Simulation summary

tetragonal hafnium monosulfide (HfS) (I4₁md)
functional: Hartree-Fock
remark: doubtful
calculated direct band gap: 4.673 eV

monoclinic ZnNa₂GeSeS₃ (Cm)
functional: B1WC
calculated direct band gap: 2.422 eV

rhombohedral CuCo₃Ca₂ (R-3m), fixed Ca₂Co₃Au cell
functional: PBEsol
total magnetic moment per atom: 0.6 μB/atom

L12-ordered PtFe₃, -2.4% (110) biaxial strain
functional: PBEsol
density of states N(E) averaged over approximately E_F ± 0.2 eV: 1.281 states/eV per atom
average band velocity magnitude at E_F: 2.905 10⁵ m/s
spin polarisation near the Fermi level: -18.93 %
maximum atom-resolved spin moment: 2.514 μB
strain energy E_s: 14.43 meV per atom
average in-plane stress (tensile positive): -7.985 GPa
expt.: unstrained PtFe3 (ordered fcc, Pm-3m): ordered moment 2.7 μB (for Fe)